Computed values

crystal & case & method & remark & result \\
\hline
free-standing (-111) slab of monoclinic (P21/c) Hf₀.₅Zr₀.₅O₂ with 5 cation layers & Hf and Zr on alternating planes, each surface covered with 1 H₂O per 44 Å² cell & LDA on r²SCAN+rVV10 geometries & not checked against measurements & E − E_ref (ref.: bulk monoclinic P21/c with isolated H₂O at 0 K) 186.4 meV per cation \\
free-standing (011) slab of monoclinic (P21/c) HfO₂ with 8 cation layers & 4 H₂O adsorbed on each surface per 37 Å² cell & r²SCAN+rVV10 & not checked against measurements & E − E_ref (ref.: bulk monoclinic P21/c with isolated H₂O at 0 K) -155.5 meV per cation \\
substrate-free ZrO₂ film with a thickness of 2 cation layers, cut parallel to the (010) plane of the polar Pca21 crystal & c as the polar axis, uptake of 2 H₂O per surface in a 27 Å² cell & LDA on r²SCAN+rVV10 geometries & not checked against measurements & E − E_ref (ref.: bulk monoclinic P21/c with isolated H₂O at 0 K) -307.4 meV per cation; E_rel of the parent crystal (reference: bulk monoclinic P21/c) 40.1 meV per cation \\